DFT results

| Compound | Case | Theory | Remark | Log10 of the net rate per site in s⁻¹, ignoring competing reactions (150 °C) | Log10 of the net rate per site in s⁻¹, ignoring competing reactions (250 °C) | Log10 of the net rate per site in s⁻¹, ignoring competing reactions (350 °C) |
|---|---|---|---|---|---|---|
| bare TiN(100) | reaction Mo(CO)6 → Mo(CO)5* + CO* at a full inhibitor layer of hexafluoroacetylacetone (enol) (bound by Hhfac → C5HO2F6* + ½ H2; 2.8 per nm²), less one molecule per cell,, 1.78 nm² cell, gas at 10 Pa | transition-state theory on r2SCAN+rVV10 | not checked against measurements; its electronic state is in doubt; the product can fall back, so it assumes a further step that takes 1 s; with estimated vibrations | -15.8 | -15.8 | -15.8 |
| amorphous HfO<sub>2</sub> film surface with an areal OH density of 6.7/nm² | reaction O-H* + HfCp(OMe)3 → O-Hf(OMe)3* + CpH (HfCp(OMe)3 = (cyclopentadienyl)trimethoxohafnium) at a full inhibitor layer of (dimethylamino)trimethylsilane (bound by SiMe3(NMe2) + H* → SiC3H9* + C2H7N; 2.5 per nm²), less one molecule per cell,, in-plane cell area 1.19 nm², pressure of the gas 10 Pa | transition-state theory on r2SCAN+rVV10 | not checked against measurements; one patch of a glass that a learned potential made; with estimated vibrations | 1.0 | -0.4 | -1.5 |
| amorphous SiO<sub>2</sub> film surface with an areal OH density of 4.1/nm² | reaction CCTBA → Co2(CO)5(C6H10)* + CO (CCTBA = dicobalt hexacarbonyl tert-butylacetylene) at a full inhibitor layer of (dimethylamino)trimethylsilane (bound by SiMe3(NMe2) + H* → SiC3H9* + C2H7N; 2.8 per nm²), less one molecule per cell,, in-plane cell area 1.45 nm², pressure of the gas 10 Pa | transition-state theory on rev-vdW-DF2//r2SCAN+rVV10 | not checked against measurements; from a constrained structure, not a true saddle; one patch of a glass that a learned potential made; the slab has a lower form; with estimated vibrations | -10.5 | -8.6 | -7.3 |